Computed values

Calculations on solid Zr(C17H16)(Me)2 (C17H16 has SMILES CC(C)(c1ccc[cH-]1)c1cc[c-]2ccccc12) (molecular crystal, space group P-1, 2 formula units per primitive cell) with r²SCAN+rVV10//rev-vdW-DF2 (remark: the same calculation in rev-vdW-DF2 missed its lab check on differences between like compounds) yield a sublimation energy at 0 K without ZPE of 132.0 kJ mol⁻¹ and a ΔH_sub(298 K) estimated as ΔE_static − 2RT of 127.1 kJ mol⁻¹. With r²SCAN-D4//rev-vdW-DF2, we obtain for solid Zr(C14H25N2)2(NMe2)2 (C14H25N2 has SMILES CC(=NC1CCCCC1)[N-]C1CCCCC1) (molecular crystal, space group P21/c, Z = 4 in the primitive cell) (remark: the same calculation in rev-vdW-DF2 missed its lab check on differences between like compounds) a sublimation energy at 0 K without ZPE of 155.2 kJ mol⁻¹, a ΔH_sub(298 K) estimated as ΔE_static − 2RT of 150.2 kJ mol⁻¹ and a change in D4 dispersion energy on sublimation (static, gas minus crystal) of 116.2 kJ mol⁻¹. Calculations on solid Pt(C8H8F6NO2)2 (C8H8F6NO2 has SMILES COCCN=C(C=C([O-])C(F)(F)F)C(F)(F)F) (P-1 molecular crystal, 2 f.u. per primitive unit cell, hypothetical packing using the Pd analogue as template, disorder reduced to one ordered configuration) with rev-vdW-DF2 (remark: this method missed its lab check on differences between like compounds; this functional's sublimation energies depend on the pseudopotentials) yield a sublimation energy at 0 K without ZPE of 142.2 kJ mol⁻¹, a ΔH_sub(298 K) estimated as ΔE_static − 2RT of 137.3 kJ mol⁻¹, an E(unrelaxed isolated molecule) − E(crystal per molecule) of 149.9 kJ mol⁻¹ and a negative of the intramolecular strain energy in the crystal of -7.6 kJ mol⁻¹. With r²SCAN+rVV10//rev-vdW-DF2, we obtain for solid Al(NMe3)H3 (molecular solid, space group R3m, 1 formula unit in the primitive cell, assumed isostructural with the gallium analog) (remark: the same calculation in rev-vdW-DF2 missed its lab check on differences between like compounds; the crystal has an imaginary mode) a sublimation energy at 0 K without ZPE of 71.4 kJ mol⁻¹ and a Δ_subH at 298 K of 67.5 kJ mol⁻¹. With PBE0-D4//rev-vdW-DF2, we obtain for the reaction (1/2) Ga2I6(cr) → GaI3(g) (molecular crystal, space group P21/c, Z = 2 in the primitive cell) (remark: the same calculation in rev-vdW-DF2 missed its lab check on differences between like compounds) a sublimation energy at 0 K without ZPE of 123.6 kJ mol⁻¹ and a Δ_subH at 298 K of 118.7 kJ mol⁻¹. Calculations on solid Ag(C8H23Si3)(C11H20N2) (C8H23Si3 has SMILES CC[Si-]([Si](C)(C)C)[Si](C)(C)C, C11H20N2 has SMILES CC(C)(C)n1[c-][n+](C(C)(C)C)cc1) (molecular crystal, space group P-1, Z = 2 in the primitive cell) with r²SCAN+rVV10//rev-vdW-DF2 (remark: the same calculation in rev-vdW-DF2 missed its lab check on differences between like compounds) yield a sublimation energy at 0 K without ZPE of 157.1 kJ mol⁻¹ and a Δ_subH at 298 K of 153.3 kJ mol⁻¹. Calculations on the sublimation Ga2(dmap)2(Me)4(s) → Ga2(dmap)2(Me)4(g) (P21/c molecular crystal, 4 f.u. per primitive unit cell, hypothetical packing using the In analogue as template, disorder reduced to one ordered configuration) with r²SCAN+rVV10//rev-vdW-DF2 (remark: the same calculation in rev-vdW-DF2 missed its lab check on differences between like compounds) yield a sublimation energy at 0 K without ZPE of 124.3 kJ mol⁻¹ and a ΔH_sub(298 K) estimated as ΔE_static − 2RT of 119.3 kJ mol⁻¹. Calculations on solid In(C5H7O3)3 (C5H7O3 has SMILES COC(=O)C=C(C)[O-]) (molecular crystal, space group P-1, Z = 2 in the primitive cell, hypothetical structure based on the Al analogue) with rev-vdW-DF2 (remark: this method missed its lab check on differences between like compounds; this functional's sublimation energies depend on the pseudopotentials) yield a sublimation energy at 0 K without ZPE of 141.6 kJ mol⁻¹, a ΔH_sub(298 K) estimated as ΔE_static − 2RT of 136.7 kJ mol⁻¹, an E(unrelaxed isolated molecule) − E(crystal per molecule) of 151.0 kJ mol⁻¹ and a negative of the intramolecular strain energy in the crystal of -9.3 kJ mol⁻¹. With rev-vdW-DF2, we obtain for solid Ti(C5Me5)(C6H13N2)(Me)2 (C6H13N2 has SMILES CCN=C(C)[N-]CC) (molecular crystal, space group P212121, 4 formula units per primitive cell, hypothetical packing copied from the Hf analogue) (remark: this method missed its lab check on differences between like compounds; this functional's sublimation energies depend on the pseudopotentials) a sublimation energy at 0 K without ZPE of 118.3 kJ mol⁻¹, a ΔH_sub(298 K) estimated as ΔE_static − 2RT of 113.3 kJ mol⁻¹, an E(unrelaxed isolated molecule) − E(crystal per molecule) of 124.1 kJ mol⁻¹ and a negative of the intramolecular strain energy in the crystal of -5.9 kJ mol⁻¹. With r²SCAN+rVV10//rev-vdW-DF2, we obtain for solid SiI4 (molecular crystal, space group Pa-3, 8 formula units per primitive cell) (remark: the same calculation in rev-vdW-DF2 missed its lab check on differences between like compounds) a sublimation energy at 0 K without ZPE of 76.7 kJ mol⁻¹ and a Δ_subH at 298 K of 71.8 kJ mol⁻¹. Calculations on the sublimation Al2(C7H10NO)2(Me)4(s) → Al2(C7H10NO)2(Me)4(g) (C7H10NO has SMILES [O-]N=C1CC2CCC1C2) (molecular crystal, space group C2/c, Z = 2 in the primitive cell) with r²SCAN+rVV10//rev-vdW-DF2 (remark: the same calculation in rev-vdW-DF2 missed its lab check on differences between like compounds) yield a sublimation energy at 0 K without ZPE of 157.3 kJ mol⁻¹ and a ΔH_sub(298 K) estimated as ΔE_static − 2RT of 152.3 kJ mol⁻¹. With r²SCAN-D4//rev-vdW-DF2, we obtain for the sublimation 1/2 Cu2(C10H21N2)2(s) → CuC10H21N2(g) (C10H21N2 has SMILES CCC(C)N=C(C)[N-]C(C)CC) (molecular crystal, space group C2/c, 2 formula units per primitive cell, an ordered model of a disordered crystal) (remark: the same calculation in rev-vdW-DF2 missed its lab check on differences between like compounds; the crystal's structure is less sure, from a coarse mesh) a sublimation energy at 0 K without ZPE of 301.0 kJ mol⁻¹ and a Δ_subH at 298 K of 295.4 kJ mol⁻¹. With r²SCAN+rVV10//rev-vdW-DF2, we obtain for the sublimation Zn4(dmae)4(Et)4(s) → Zn4(dmae)4(Et)4(g) (molecular crystal, SG P21/c, 4 f.u./primitive cell, disordered structure treated as ordered) (remark: the same calculation in rev-vdW-DF2 missed its lab check on differences between like compounds) a sublimation energy at 0 K without ZPE of 170.2 kJ mol⁻¹ and a ΔH_sub(298 K) estimated as ΔE_static − 2RT of 165.3 kJ mol⁻¹. Calculations on the sublimation 1/4 Zn4(C6H10NO2)4(Me)4(s) → ZnC7H13NO2(g) (C6H10NO2 has SMILES O=C([O-])N1CCCCC1) (molecular crystal, space group P42/n, 2 formula units per primitive cell) with rev-vdW-DF2 (remark: this method missed its lab check on differences between like compounds; this functional's sublimation energies depend on the pseudopotentials) yield a sublimation energy at 0 K without ZPE of 131.7 kJ mol⁻¹ and a ΔH_sub(298 K) estimated as ΔE_static − 2RT of 126.7 kJ mol⁻¹. With rev-vdW-DF2, we obtain for solid Sr(thd)2(thf)4 (molecular crystal, space group C2/c, 2 formula units per primitive cell) (remark: this method missed its lab check on differences between like compounds; this functional's sublimation energies depend on the pseudopotentials) a sublimation energy at 0 K without ZPE of 202.9 kJ mol⁻¹, a ΔH_sub(298 K) estimated as ΔE_static − 2RT of 197.9 kJ mol⁻¹, an E(unrelaxed isolated molecule) − E(crystal per molecule) of 214.0 kJ mol⁻¹ and a negative of the intramolecular strain energy in the crystal of -11.1 kJ mol⁻¹. With rev-vdW-DF2, we obtain for the reaction ZnCl2(cr) = ZnCl2(g) (framework structure, space group P21/c, 12 formula units per primitive cell) (remark: this method missed its lab check on differences between like compounds; this functional's sublimation energies depend on the pseudopotentials) a sublimation energy at 0 K without ZPE of 130.3 kJ mol⁻¹ and a Δ_subH at 298 K of 126.9 kJ mol⁻¹. Calculations on solid Sn(C10H18P2) (C10H18P2 has SMILES CC(C)(C)C1=PC(C(C)(C)C)=P1) (molecular crystal, space group C2/c, Z = 2 in the primitive cell) with rev-vdW-DF2 (remark: this method missed its lab check on differences between like compounds; this functional's sublimation energies depend on the pseudopotentials) yield a sublimation energy at 0 K without ZPE of 106.0 kJ mol⁻¹, a Δ_subH at 298 K of 102.9 kJ mol⁻¹, an E(unrelaxed isolated molecule) − E(crystal per molecule) of 107.7 kJ mol⁻¹ and a negative of the intramolecular strain energy in the crystal of -1.8 kJ mol⁻¹. Calculations on the sublimation Al2(tBu)4(CH5N2)2(s) → Al2(tBu)4(CH5N2)2(g) (CH5N2 has SMILES C[N-]N) (molecular crystal, SG P21/c, 2 f.u./primitive cell, disordered structure treated as ordered) with r²SCAN+rVV10//rev-vdW-DF2 (remark: the same calculation in rev-vdW-DF2 missed its lab check on differences between like compounds) yield a sublimation energy at 0 K without ZPE of 137.1 kJ mol⁻¹ and a ΔH_sub(298 K) estimated as ΔE_static − 2RT of 132.1 kJ mol⁻¹. With r²SCAN+rVV10//rev-vdW-DF2, we obtain for solid Ga(CH6N2)(Me)3 (CH6N2 has SMILES CNN) (molecular crystal, space group P21/c, Z = 4 in the primitive cell) (remark: the same calculation in rev-vdW-DF2 missed its lab check on differences between like compounds) a sublimation energy at 0 K without ZPE of 94.9 kJ mol⁻¹ and a Δ_subH at 298 K of 89.9 kJ mol⁻¹. Calculations on solid W(C5H4tBu)2O (molecular crystal, space group C2/c, 2 formula units per primitive cell, hypothetical packing copied from the Mo analogue) with rev-vdW-DF2 (remark: this method missed its lab check on differences between like compounds; this functional's sublimation energies depend on the pseudopotentials) yield a sublimation energy at 0 K without ZPE of 128.9 kJ mol⁻¹, a ΔH_sub(298 K) estimated as ΔE_static − 2RT of 123.9 kJ mol⁻¹, an E(unrelaxed isolated molecule) − E(crystal per molecule) of 135.1 kJ mol⁻¹ and a negative of the intramolecular strain energy in the crystal of -6.2 kJ mol⁻¹. With r²SCAN+rVV10//rev-vdW-DF2, we obtain for solid Ga(C4H10NO)(Me)2 (C4H10NO has SMILES CNCCC[O-]) (molecular solid, SG P21, 2 f.u./primitive cell) (remark: the same calculation in rev-vdW-DF2 missed its lab check on differences between like compounds) a sublimation energy at 0 K without ZPE of 121.4 kJ mol⁻¹ and a Δ_subH at 298 K of 116.3 kJ mol⁻¹. Calculations on ZrBr4 in solid form (molecular crystal, space group Pa-3, 8 formula units per primitive cell, hypothetical packing copied from the Ti analogue) with rev-vdW-DF2 (remark: this method missed its lab check on differences between like compounds; the real compound may be bridged, and far less volatile; this functional's sublimation energies depend on the pseudopotentials) yield a sublimation energy at 0 K without ZPE of 62.9 kJ mol⁻¹, a Δ_subH at 298 K of 57.9 kJ mol⁻¹, an E(unrelaxed isolated molecule) − E(crystal per molecule) of 62.9 kJ mol⁻¹ and a negative of the intramolecular strain energy in the crystal of 0.0 kJ mol⁻¹. With rev-vdW-DF2, we obtain for solid Hf(C6H10NO)2(NEt2)2 (C6H10NO has SMILES CN=C(C)C=C(C)[O-]) (molecular crystal, space group C2/c, Z = 2 in the primitive cell, hypothetical structure based on the Zr analogue) (remark: this method missed its lab check on differences between like compounds; this functional's sublimation energies depend on the pseudopotentials) a sublimation energy at 0 K without ZPE of 134.9 kJ mol⁻¹, a ΔH_sub(298 K) estimated as ΔE_static − 2RT of 129.9 kJ mol⁻¹, an E(unrelaxed isolated molecule) − E(crystal per molecule) of 140.5 kJ mol⁻¹ and a negative of the intramolecular strain energy in the crystal of -5.6 kJ mol⁻¹. Calculations on the sublimation Hf2(hmds)2(NMe2)4Cl2(s) → Hf2(hmds)2(NMe2)4Cl2(g) (molecular crystal, space group C2/c, 2 formula units per primitive cell) with r²SCAN+rVV10//rev-vdW-DF2 (remark: the same calculation in rev-vdW-DF2 missed its lab check on differences between like compounds) yield a sublimation energy at 0 K without ZPE of 172.3 kJ mol⁻¹ and a ΔH_sub(298 K) estimated as ΔE_static − 2RT of 167.3 kJ mol⁻¹. With r²SCAN-D4//rev-vdW-DF2, we obtain for the sublimation 2 Al(tmeda)H3(s) → Al2C12H38N4(g) (one-dimensional polymer, space group P21/c, primitive-cell Z = 4) (remark: the same calculation in rev-vdW-DF2 missed its lab check on differences between like compounds) a sublimation energy at 0 K without ZPE of 165.8 kJ mol⁻¹ and a Δ_subH at 298 K of 159.7 kJ mol⁻¹. Calculations on solid C10H30O3Si7 (SMILES C[Si]12O[Si]3(C)[Si](C)(C)[Si](C)(O1)[Si](C)(C)[Si](C)(O2)[Si]3(C)C) (molecular crystal, space group C2/m, Z = 2 in the primitive cell) with PBE0-D4//rev-vdW-DF2 (remark: the same calculation in rev-vdW-DF2 missed its lab check on differences between like compounds) yield a sublimation energy at 0 K without ZPE of 105.8 kJ mol⁻¹, a ΔH_sub(298 K) estimated as ΔE_static − 2RT of 100.8 kJ mol⁻¹ and a change in D4 dispersion energy on sublimation (static, gas minus crystal) of 127.0 kJ mol⁻¹. Calculations on the sublimation 1/2 Cu2(C10H17N2)2(s) → CuC10H17N2(g) (C10H17N2 has SMILES CC1(C)CC2CC(C)(C)[N-]C2=N1) (Pbca molecular crystal, 4 f.u. per primitive cell) with r²SCAN+rVV10//rev-vdW-DF2 (remark: the same calculation in rev-vdW-DF2 missed its lab check on differences between like compounds) yield a sublimation energy at 0 K without ZPE of 374.2 kJ mol⁻¹ and a Δ_subH at 298 K of 367.7 kJ mol⁻¹. Calculations on solid Pd(C8H5F3NO)2 (C8H5F3NO has SMILES [O-]C(=Cc1ccccn1)C(F)(F)F) (molecular crystal, space group P-1, Z = 2 in the primitive cell) with PBE0-D4//rev-vdW-DF2 (remark: the same calculation in rev-vdW-DF2 missed its lab check on differences between like compounds) yield a sublimation energy at 0 K without ZPE of 142.7 kJ mol⁻¹, a ΔH_sub(298 K) estimated as ΔE_static − 2RT of 137.7 kJ mol⁻¹ and a change in D4 dispersion energy on sublimation (static, gas minus crystal) of 157.6 kJ mol⁻¹. Calculations on GeF4 in solid form (crystalline molecular solid, I-43m symmetry, primitive-cell Z = 1) with PBE0-D4//rev-vdW-DF2 (remark: the same calculation in rev-vdW-DF2 missed its lab check on differences between like compounds) yield a sublimation energy at 0 K without ZPE of 46.1 kJ mol⁻¹, a Δ_subH at 298 K of 41.1 kJ mol⁻¹ and a change in D4 dispersion energy on sublimation (static, gas minus crystal) of 32.2 kJ mol⁻¹. Calculations on the sublimation 1/2 Re2(CO)10(s) → ReC5O5(g) (molecular crystal, space group C2/c, 2 formula units per primitive cell) with PBE0-D4//rev-vdW-DF2 (remark: the same calculation in rev-vdW-DF2 missed its lab check on differences between like compounds) yield a sublimation energy at 0 K without ZPE of 171.2 kJ mol⁻¹ and a Δ_subH at 298 K of 165.2 kJ mol⁻¹. With r²SCAN-D4//rev-vdW-DF2, we obtain for solid C14H36GeN8 (SMILES CN(C)C(=[N][Ge]([N]=C(N(C)C)N(C)C)([N](C)C)[N](C)C)N(C)C) (molecular crystal, space group P21/c, Z = 4 in the primitive cell) (remark: the same calculation in rev-vdW-DF2 missed its lab check on differences between like compounds) a sublimation energy at 0 K without ZPE of 124.2 kJ mol⁻¹, a ΔH_sub(298 K) estimated as ΔE_static − 2RT of 119.2 kJ mol⁻¹ and a change in D4 dispersion energy on sublimation (static, gas minus crystal) of 79.7 kJ mol⁻¹. Calculations on the sublimation 1/2 Zn2(S2CNEt2)2(Et)2(s) → ZnC7H15NS2(g) (molecular crystal, space group P21/c, Z = 2 in the primitive cell) with PBE0-D4//rev-vdW-DF2 (remark: the same calculation in rev-vdW-DF2 missed its lab check on differences between like compounds) yield a sublimation energy at 0 K without ZPE of 117.6 kJ mol⁻¹ and a Δ_subH at 298 K of 114.1 kJ mol⁻¹.